{"formula": "cubic O4 Si1 Zr1", "sg": "#216", "xc": "r²SCAN", "theoretical band gap [eV]": 5.45, "experimental value": "O4 Si1 Zr1 (phase not stated): band gap 6.5 eV (approximate)"}
{"formula": "TiNiSi2", "sg": "Pmn21", "case": "(100) surface, 7.6 Å film", "xc": "r²SCAN", "density of states within about 0.2 eV of the Fermi level [states/eV per atom]": 0.414}
{"formula": "Co3Se4", "sg": "C2/m", "case": "(001) surface, 5.3 Å film", "xc": "LDA", "surface energy [J/m²]": 1.06}
{"formula": "monoclinic Cl1 I5 Na6", "sg": "#12", "xc": "SevenNet-0 (machine-learned potential)", "bulk modulus [GPa]": 15}
{"formula": "CaMg14Nb", "sg": "P-6m2", "case": "neutral Ca interstitial, 48-atom cell, from the pure elements", "xc": "r²SCAN", "remark": "doubtful: it includes the strain energy of another functional's geometry", "formation energy [eV]": 1.33}
{"formula": "clausthalite (PbSe)", "xc": "PW91", "theoretical widest gap near the Fermi level [eV]": 0.394, "theoretical gap between filled and empty levels [eV]": 0.394, "experimental value": "band gap 0.28 eV (direct)"}
{"formula": "orthorhombic Hf1 S2 Si2 Zr1", "sg": "#74", "xc": "PET-OMat-S+D3(BJ) (machine-learned potential)", "transverse speed of sound in a polycrystal [km/s]": 3.937, "elastic Debye temperature [K]": 509.6}
{"formula": "monoclinic ordered CoAs₀.₅Sb₀.₅", "sg": "#8", "xc": "LDA", "remark": "doubtful: it includes the strain energy of another functional's geometry", "formation energy [eV per atom]": -0.19}
{"formula": "monoclinic C2 Ga1 V1", "sg": "#8", "case": "tungsten at the vanadium position (W_V) (site 3 of 5), 20% W", "xc": "PBEsol", "lattice constant a [Å]": 26.03, "lattice constant b [Å]": 3.300, "lattice constant c [Å]": 5.604, "mean distance from the doped site to its 4 nearest neighbours [Å]": 1.975, "change in volume per atom [%]": 1.623}
{"formula": "monoclinic ordered MoS₁.₅Se₀.₅", "sg": "#12", "xc": "PBE+D3(BJ)", "lattice constant a [Å]": 25.09, "lattice constant b [Å]": 3.180, "lattice constant c [Å]": 5.502, "density [g/cm³]": 5.681, "mean distance to the nearest neighbour [Å]": 2.417, "β of the conventional cell [°]": 102.2}
{"formula": "trigonal Ga1 In2 P3", "sg": "#156", "case": "neutral indium-on-gallium antisite defect (In_Ga), 24-atom cell, from the pure elements", "xc": "PBEsol", "formation energy [eV]": 0.23}
{"formula": "zabuyelite (Li₂CO₃)", "case": "(001) facet, 5.6 Å film", "xc": "r²SCAN", "ionization energy [eV]": 6.39}
{"formula": "monoclinic Se1 Sn3 Te2", "sg": "#12", "case": "(010) facet, 6.6 Å film", "xc": "r²SCAN", "theoretical band gap [eV]": 0.00}
{"formula": "trigonal As5 B3 Ga3 N1", "sg": "#157", "xc": "PBEsol", "volume [Å³ per atom]": 15.9}
{"formula": "orthorhombic Mo1 Si6 Ta1 W1", "sg": "#42", "case": "(100) facet, 6.8 Å film", "xc": "r²SCAN", "work function [eV]": 4.18}
{"formula": "trigonal S3 Se1 Sn1 Ti1", "sg": "#156", "case": "zirconium at the titanium position (Zr_Ti) (next to 3 S and 3 Se), 1 in 6", "xc": "PBEsol0", "theoretical widest gap near the Fermi level [eV]": 1.242, "theoretical gap between filled and empty levels [eV]": 1.242}
{"formula": "Cu3TeS3Cl", "sg": "R3m", "case": "neutral Cu vacancy, 32-atom cell, from the pure elements", "xc": "optB88-vdW", "remark": "doubtful: it includes the strain energy of another functional's geometry", "formation energy [eV]": 0.53}
{"formula": "rutile-type ZrO₂", "case": "hafnium at the zirconium position (Hf_Zr), 1 in 8", "xc": "r²SCAN", "lattice constant a [Å]": 4.864, "lattice constant c [Å]": 3.253, "mean distance from the doped site to its 6 nearest neighbours [Å]": 2.092, "change in volume per atom [%]": -0.295}
{"formula": "orthorhombic C1 N3 Ta4", "sg": "#42", "xc": "PBEsol", "theoretical band gap [eV]": 0.00}
{"formula": "tetragonal Ge", "sg": "#96", "case": "(001) facet, 8.8 Å film, hydrogen-capped", "xc": "LDA", "electron affinity [eV]": 3.39}
{"formula": "Hf2Zr2CN3", "sg": "Imm2", "xc": "PBEsol", "density of states within about 0.4 eV of the Fermi level [states/eV per atom]": 0.253}
{"formula": "F1 H3 Tl4", "case": "ultrathin sheet", "xc": "HSE03", "remark": "doubtful", "electron affinity [eV]": 3.31}
{"formula": "orthorhombic Ge2 Pt1", "sg": "#58", "case": "arsenic at the germanium position (As_Ge), 1 in 16", "xc": "PBEsol", "density of states within about 0.4 eV of the Fermi level [states/eV per atom]": 0.349}
{"formula": "trigonal Ca2 Cl1 N1", "sg": "#164", "case": "(112̄0) facet, 5.4 Å film", "xc": "HSE06@PBE", "theoretical band gap [eV]": 1.29}
{"formula": "Cr3Si-type Mo₃Al", "case": "germanium at the aluminum position (Ge_Al), 1 in 8", "xc": "RPBE", "remark": "doubtful: it includes the strain energy of another functional's geometry", "substitution energy [eV]": 0.33}
{"formula": "rhombohedral Ca2 O6 Sn1 Ti1", "sg": "#146", "xc": "r²SCAN+rVV10", "remark": "doubtful", "electron effective mass [electron masses]": 1.29}
{"formula": "B4 ZnO", "case": "(101̄0) facet, 5.6 Å film", "xc": "HSE06@PBE", "electron affinity [eV]": 4.38, "experimental value": "electron affinity 4.6 eV (single crystal, (10-10) face, sputtered and annealed, extrapolated to time zero after annealing, ARUPS)"}
{"formula": "monoclinic Be1 S1 Te1 Zn1", "sg": "#8", "xc": "HSE06@PBE", "theoretical band gap [eV]": 2.49}
{"formula": "monoclinic N1 O1 Ta1", "sg": "#12", "case": "(001) facet, 6.4 Å film", "xc": "PBE", "ionization energy [eV]": 6.05}
{"formula": "orthorhombic ordered Sn₀.₇₅Ge₀.₂₅O₂", "sg": "#65", "case": "niobium at the tin position (Nb_Sn) (site 1 of 2), 1 in 6", "xc": "HSE06", "remark": "doubtful: the moment doesn't fit the electron count, so bands are partly filled on this k-mesh", "theoretical widest gap near the Fermi level [eV]": 2.720, "theoretical gap between filled and empty levels [eV]": 0.000, "net spin moment of the cell [μB]": 0.750, "largest spin moment on one atom [μB]": 0.603}
{"formula": "alpha-quartz SiO2", "sg": "P3221", "case": "N substituting for O, 5.56% N", "xc": "PBEsol", "lattice constant a [Å]": 4.951, "lattice constant c [Å]": 5.448, "mean distance from the doped site to its 2 nearest neighbours [Å]": 1.708, "change in volume per atom [%]": 0.740}
{"formula": "GeSb2Se4", "sg": "R-3m", "case": "(10-11) surface, 10.6 Å film", "xc": "LDA", "theoretical band gap [eV]": 0.00}